At the r2SCAN meta-GGA level, a Ga atom (bonded to 4 O at 1.82 to 1.88 Å) in a-InGaZnO₄ (cooling rate 3 K/ps) (quenched structure 4, no defects) (remark: such values missed their lab check; a learned potential made the glass) shows a quadrupole coupling C_Q of ⁷¹Ga of -15.0 MHz and a field-gradient asymmetry η of 0.73.
At the PBEsol ΔSCF on r2SCAN+rVV10 geometries level, a surface O atom (bonded to Si, and to Si of the adsorbate; 0.4 Å below the adsorbate-free surface's top heavy atom) beside the adsorbed product of the step O-SiMe3* + H → O-SiMe2(CH2)* + H2 (earlier: SiMe3(NMe2) binds at O-H and loses NMe2 as HNMe2) on α-cristobalite SiO₂ (101) with silanol number αOH = 4.9 nm⁻² (single silanols) (adsorbate coverage of 0.61 per nm²) (remark: its lab check passed, but had no case like this; the product may have lower forms) shows a core-level O 1s binding energy (from the vacuum level of the adsorbate-free surface, calibrated to one measured line) of 537.48 eV and a core-level O 1s binding-energy shift (relative to the substrate's own line) of -0.46 eV.
At the DFT (PBEsol) level, Zn and Sn co-doped wurtzite AlN (12.5% and 12.5% of cation sites, respectively) (stress-free, Al₃₆Zn₆Sn₆N₄₈ SQS supercell, one configuration, monodomain) (remark: not checked against measurements) shows an elastic constant C11 of 332 GPa, an elastic constant C12 of 128 GPa, an elastic constant C13 of 103 GPa, an elastic constant C33 of 322 GPa and an elastic constant C44 of 90 GPa.
According to LAK on r2SCAN geometries, the O atom (of those within 4 Å) whose 1s level changes most at interstitial H (charge -1) in amorphous ternary oxide containing indium and zinc in a mole ratio of 2 to 1 (remark: such values missed their lab check; a learned potential made the glass; some sites aren't minima in HSE06; most sites probably have a lower form) has a size of the quadrupole coupling C_Q of ¹⁷O (mean over 8 sites) of 3.32 MHz, a size of the quadrupole coupling C_Q of ¹⁷O (lowest of 8 sites) of 1.36 MHz, a size of the quadrupole coupling C_Q of ¹⁷O (highest of 8 sites) of 5.00 MHz and a scatter (1σ) of the size of the quadrupole coupling C_Q of ¹⁷O (over 8 sites) of 1.33 MHz.
At the r2SCAN-D4/SMD//B3LYP-D4 level, the aqueous-phase reaction between HF and SiCl(OSiH₃)₃ forming HCl and SiF(OSiH₃)₃ (1 molar in pure water, molecules treated as undissociated, explicit solvent omitted) (remark: checked against only a few measurements; the continuum hydrates HF too weakly) shows a Gibbs energy of reaction at 25 °C of -44.4 kJ/mol.
According to rev-vdW-DF2 on r2SCAN+rVV10 geometries, single Sb atom on freestanding 1H-WSe₂ monolayer with an Se divacancy formed by removing the top and bottom Se atoms of one column (remark: not checked against measurements) has a barrier to pass through the sheet from where it lands of 2.68 eV.
At the rev-vdW-DF2 level, GeH₂ on clean Cu(111) (undissociated, 1.14 molecules/nm²) (remark: the same calculation in r2SCAN+rVV10 missed its lab check; at best metastable, as a reacted form is lower in r2SCAN+rVV10) shows an adsorption energy (negative if bound) of -2.36 eV.
According to DD-PBE0 on HSE06 geometries, substitutional N on the O site (N_O) in rutile tin dioxide (P4₂/mnm, tetragonal) (net charge 0, spin state S = 1/2, defect symmetry ~C2v) has a net spin on all the N atoms of 0.94 electrons, a net spin on all the O atoms of 0.08 electrons and a net spin on all the Sn atoms of -0.02 electrons.
At the RPBE//r2SCAN+rVV10 level, the removal of one surface atom as GeH(g) on initially bare Si0.5Ge0.5(100), with buckled dimers (p(2×2)), after adsorbing 4.9 HF per nm² (surface area of 1.23 nm² per cell) (remark: not checked against measurements; a rebuilt layer, which a real surface needn't reach; an upper bound; one random arrangement of the alloy) shows a removal energy (at the easiest site found, with any ligands taken from the surface) of 3.80 eV.
At the rev-vdW-DF2 level, the HN(CH₃)₂(a) → N(CH₃)₂(a) + H(a) step on the C49-TiSi₂(021) slab terminated by Si (bulk cell with a < c < b) shows a N-H distance in the transition state (breaking bond) of 1.56 Å, a magnitude of the transition state's imaginary frequency (rigid slab) of 1087 cm-1, a net Bader charge on the adsorbate in the transition state of -0.65 e and a zero-point correction to the forward barrier of -0.24 eV.
At the r2SCAN with HSE06 band edges + a polaron self-interaction correction level, substitutional Na on the Ga site (Na_Ga) in monoclinic ordered Ga₀.₁₂₅Al₀.₈₇₅N (Cm, monoclinic) (chemically ordered alloy) shows a zero phonon line (electron capture at charge -1) of 3.00 eV, a relaxation energy (electron capture at charge -1) of 0.66 eV, a mean phonon energy (electron capture at charge -1) of 78 meV, a lower bound on the Huang Rhys factor (electron capture at charge -1) of 8.4, a classical barrier to nonradiative capture (electron capture at charge -1) of 2.07 eV and an emission width at 300 K (electron capture at charge -1) of 0.56 eV.
At the rev-vdW-DF2 level, an adatom of Al on free-standing monolayer 1T-HfSe2 (remark: such values missed their lab check) shows a transition level above valence band (+2/+1) of -0.49 eV, a transition level below conduction band (+2/+1) of 1.06 eV and a transition level relative to the vacuum level (+2/+1) of -6.18 eV.
According to HSE06 hybrid DFT, Na migration by the interstitial mechanism in θ-Al2O3 (C2/m) (path: the lowest for long-range travel along one line, charge +1) (remark: a rival form or path lies close; not checked against measurements) has a migration volume (positive if pressure raises the barrier) of 1.0 Å³, a slope of the migration barrier with tensile biaxial strain in the (001) plane of 2 meV/% and a slope of the migration barrier with tensile strain under uniaxial stress along [100] of 29 meV/%.
According to r2SCAN meta-GGA, a free-standing (001) slab, 0.39 nm thick, of tetragonal MoSi₂ (molybdenum disilicide) (I4/mmm, tetragonal) (3-atomic-layer slab, Si-terminated on both sides, unrelaxed spacing of 1.29 Å to the subsurface Mo layer) (remark: the relaxation wasn't fully converged; magnetic here, unlike the bulk, perhaps spuriously; functionals differ widely on its moments) has a density of states at the Fermi level of 0.601 states/(eV atom).
At the HSE06 (partly with r2SCAN force constants) + T-matrix and Boltzmann transport level, substitutional Hf on the C site (Hf_C) in 3C-silicon carbide (zero net charge, vacancy-interstitial-type complex with hafnium off-center, concentration 1x10^20 cm^-3) (remark: the same calculation in r2SCAN missed its lab check; from a small supercell, whose images affect the defect strongly) shows a mean phonon-defect scattering rate from the mass change alone (2 THz) of 3.7 ns⁻¹, a mean phonon-defect scattering rate from the mass change alone (3 THz) of 44 ns⁻¹, a mean phonon-defect scattering rate from the mass change alone (4 THz) of 630 ns⁻¹, a mean phonon-defect scattering rate from the mass change alone (6 THz) of 150 ns⁻¹, a mean phonon-defect scattering rate from the mass change alone (8 THz) of 68 ns⁻¹ and a mean phonon-defect scattering rate from the mass change alone (12 THz) of 78 ns⁻¹.
At the r2SCAN+rVV10 level, the band of the bend of OH bonded to two Hf (the higher in wavenumber of 2 such; one mode per cell) at the reacting site before the step O-H* + SiMe3Cl → O-SiMe3* + HCl on hydroxylated m-HfO₂(-111) with 2.3 terminal and 2.3 bridging OH groups per nm² (in-plane cell area of 1.3 nm²) (remark: such values missed their lab check in r2SCAN+rVV10) shows a harmonic wavenumber of 1088 cm-1 and a harmonic wavenumber with D in place of H of 789 cm-1.
According to r2SCAN+rVV10, Cu3 cluster on Ru(0001) (putative global minimum, unreacted with the surface) (remark: this method missed its lab check) has an energy per atom relative to the bulk metal of 0.28 eV and a binding energy per atom against free atoms (positive if bound) of 3.86 eV.
At the B2GP-PLYP-D3(BJ)//ωB97X-D3(BJ) level, the gas-phase dissociative ionization e⁻ + RuO3F2 → RuO3F + F⁺ + 2 e⁻ (remark: not checked against measurements; the double hybrid and the other functionals disagree) shows a thermochemical threshold energy at 0 K of 18.43 eV.
At the r2SCAN+rVV10 level, a short-circuited Mo(110)/wurtzite AlN(0001)/Mo(110) capacitor (12 cation planes thick, bcc Mo strained to fit the film, abrupt single-domain model, planes counted from the interface that the polarization points away from) (remark: not checked against measurements) shows a mean cation Bader charge in cation plane 1 of 2.38 e, a mean cation Bader charge in cation plane 2 of 2.40 e, a mean cation Bader charge in cation plane 3 of 2.40 e, a mean cation Bader charge in cation plane 4 of 2.40 e, a mean cation Bader charge in cation plane 5 of 2.40 e and a mean cation Bader charge in cation plane 6 of 2.40 e.
At the DFT (PBEsol) level, Mo4 cluster adsorbed on clean RuAl(110) (unreacted with the surface) (remark: the same calculation in r2SCAN+rVV10 missed its lab check) shows an energy of the heaped or upright form less the flat-lying form of 1.53 eV.
According to LAK, B19 IrW (Pmma, orthorhombic) (r2SCAN cell and atomic positions, with c > a > b) has a product ρλ of resistivity and mean free path (constant mean free path, along a) of 7.14 ×10⁻¹⁶ Ω m², a product ρλ of resistivity and mean free path (constant mean free path, along b) of 7.23 ×10⁻¹⁶ Ω m², a product ρλ of resistivity and mean free path (constant mean free path, along c) of 9.71 ×10⁻¹⁶ Ω m² and a product ρλ of resistivity and mean free path (constant mean free path, from the conductivity's mean over directions) of 7.87 ×10⁻¹⁶ Ω m².
According to a collision-limit estimate on PBE0-D3(BJ), the gas-phase reaction HfCl3(SMe) → HfCl3 + SMe (remark: not checked against measurements) has a log10 of an upper bound on the high-pressure rate constant in s⁻¹ (200 °C) of -22.1, a log10 of an upper bound on the high-pressure rate constant in s⁻¹ (300 °C) of -15.1 and a log10 of an upper bound on the high-pressure rate constant in s⁻¹ (400 °C) of -10.1.
According to DFT (PBEsol), t-HfO₂:Ba (P42/nmc) with 3.12% Ba on the cation sublattice and 1.56% charge-compensating V_O on the O sublattice (in-plane cell vectors of the polar phase's (001) plane scaled by +2% biaxial strain, own orientation of lowest energy, one special quasi-random Hf₃₁BaO₆₃ cell) (remark: the same calculation in r2SCAN+rVV10 missed its lab check; the tetragonal cell is distorted, and is tetragonal only on average) has an energy relative to the polar Pca21 film of 68.8 meV per formula unit.
At the r2SCAN meta-GGA level, a free-standing (111) slab, 1.82 nm thick, of cubic Mo (molybdenum) (Im-3m, cubic) (20-atomic-layer-thick film) shows a density of states at the Fermi level of 0.515 states/(eV atom).
At the r2SCAN+rVV10 level, the etch step (*Si)GeCl3 → *SiCl + GeCl2(g) (GeCl2 leaving; once the site has reacted with 2 Cl2; Ge in place of the reacting Si atom) on Si(100)(2×1)-Cl, one Cl atop each dimer atom (surface area of 1.18 nm² per cell) (remark: includes the strain of a crowded layer) shows a length of the new Si-Cl bond in the product of 2.05 Å.
According to HSE06 ΔSCF on r2SCAN geometries, Sb on La's site in hexagonal La2O3 (P-3m1) (charge -2, on the O site with 4 La at 2.37 to 2.45 Å, atom: Sb with 3 O at 2.17 to 2.30 Å, part of the defect) (remark: such values missed their lab check, which had only other elements) has a core-level Sb 3d binding-energy shift (relative to Sb on La's site at charge +2) of -2.22 eV.
According to DFT (PBEsol), polar orthorhombic (Pca21) Hf0.5Zr0.5O2 with Ba on 6.25% of the cation sites and compensating vacancies on 3.12% of the O sites ((001) film at +2% biaxial strain, one quasi-random Hf15Zr15Ba2O62 cell, single domain, axis 1 the long one and 3 along the polarization as counted from fluorite) (remark: not checked against measurements) has an elastic constant C44 of 72 GPa, an elastic constant C55 of 53 GPa and an elastic constant C66 of 71 GPa.
According to r2SCAN ΔSCF on r2SCAN+rVV10 geometries, a Cl atom (bonded to Ir of the surface) of reacted PCl3 (split into Cl2P (on Ir and O) and Cl (on Ir)) on Ir(111) surface with a 1/4 ML (2×2) oxygen overlayer in fcc hollow sites (adsorbate coverage of 0.98 per nm²) (remark: its lab check passed, but had no case like this; other products may be lower) has a core-level Cl 2p3/2 binding energy (from the Fermi level, calibrated to one measured line) of 196.87 eV.
At the HSE06 hybrid DFT level, a substitutional nitrogen impurity (N_O) in amorphous In-Ga-Zn-O of composition In:Ga:Zn = 2:2:1 (In–O bond distances of 2.04, 2.06 and 2.07 Å at this oxygen site before the defect is introduced) (remark: a learned potential made the glass; not checked against measurements, and a related check on crystals missed; a single hole may be bound too weakly; one site in one model) shows an effective correlation energy U of -0.07 eV.
According to DD-r2SCAN, the N–vacancy pair (N_Ge–V_Ge) in Ge (germanium) (N↑ − N↓ equivalent to 1 μB at q = -2 and 0 μB at q = -3) (remark: depends on the cell's size; such values missed their lab check) has a relaxation energy (charge -2, from the geometry of charge -3) of 0.07 eV, a Huang Rhys factor (charge -2, from the geometry of charge -3) of 6.6, an effective phonon energy (charge -2, along the -2/-3 configuration coordinate) of 11 meV, a relaxation energy (charge -3, from the geometry of charge -2) of 0.10 eV, a Huang Rhys factor (charge -3, from the geometry of charge -2) of 8.7 and an effective phonon energy (charge -3, along the -2/-3 configuration coordinate) of 12 meV.
At the scalar-relativistic r2SCAN level, an isolated pair of neutral K and Cu atoms (lowest electronic state found) shows a highest occupied orbital energy (0.2 Å apart) of -4.18 eV, a highest occupied orbital energy (0.25 Å apart) of -5.42 eV, a highest occupied orbital energy (0.3 Å apart) of -4.90 eV, a highest occupied orbital energy (0.35 Å apart) of -4.48 eV, a highest occupied orbital energy (0.4 Å apart) of -4.25 eV and a highest occupied orbital energy (0.45 Å apart) of -4.55 eV.
At the ωB97M-V//ωB97X-D3(BJ) level, the breakup of the free negative ion PFBr₂⁻ into PBr₂ and F⁻ fragments (remark: not checked against measurements) shows a dissociation energy at 0 K of 3.04 eV.